Simulation summary

* CoRu₃ [#187]: r2SCAN √⟨u²⟩ per Cartesian component for Co at 0 K 0.042 Å, √⟨u²⟩ per Cartesian component for Ru at 0 K 0.030 Å
* Sr₆Ni₅O₁₅ [#155]: HSE06 ε_∞ 4.88, optical index n 2.21, n_max − n_min 0.465, reflectivity below the band gap 0.142, electronic polarizability 43.4 Å³ per formula unit